Computed values

## monoclinic Y2Cu2Ga (C2/c, monoclinic), (010) face, slab thickness = 10.8 Å
DFT-r2SCAN results
density of states within about 0.2 eV of the Fermi energy: 0.722 states/eV per atom

## tetragonal Fe8Sn (I4/mmm, tetragonal), (001) face, slab thickness = 3.6 Å
DFT-PBEsol results
average nearest-neighbor distance: 2.430 angstrom
slab thickness between the outermost nuclei: 2.983 angstrom
shortest interatomic distance d_min: 2.366 angstrom

## tetragonal RhCoP (P4/nmm, tetragonal), neutral Co vacancy (V_Co), 24-atom supercell, referenced to the pure elements
DFT-HSE06 results
remark: doubtful: it includes the strain energy of another functional's geometry
E_form: 0.39 eV

## orthorhombic MgHgS2 (Pmc21, orthorhombic), (110) face, slab thickness = 10.6 Å
r²SCAN+rVV10 results
ionisation energy: 6.29 eV